Ge2Si in #6
functional: PW91
formation energy from the elements: 0.03 eV per atom

WReS4 in #187
functional: LDA
remark: doubtful: it includes the strain energy of another functional's geometry
formation energy from the elements: -0.74 eV per atom

GePb2C2 in #160
functional: LDA
remark: doubtful: it includes the strain energy of another functional's geometry
formation energy from the elements: 1.12 eV per atom

Al8Ga4Eu in #139
functional: PBE+U
formation energy from the elements: -0.04 eV per atom

Mo2W2Ge3Si5 in #6
functional: PBEsol
formation energy from the elements: -0.36 eV per atom

Al2CuO2S2 in #74
functional: SevenNet-l3i5 (machine-learned potential)
formation energy from the elements: -1.44 eV per atom

AlGaSc2O6 in #8
functional: LDA
formation energy from the elements: -3.24 eV per atom

GeBi2Se2Te2 in #160
functional: r2SCAN+rVV10
remark: doubtful: it includes the strain energy of another functional's geometry
formation energy from the elements: -0.01 eV per atom

GaScN2 in #33
functional: rev-vdW-DF2
remark: doubtful: it includes the strain energy of another functional's geometry
formation energy from the elements: -1.14 eV per atom

AuAg7InSn in Pm
functional: PBEsol
formation energy from the elements: 0.04 eV per atom

SnGeGaSb3Te8 in #6
functional: PBE+D3(BJ)
formation energy from the elements: -0.08 eV per atom

Hf3Co3Ge2Si in P-6
functional: PBEsol
formation energy from the elements: -0.75 eV per atom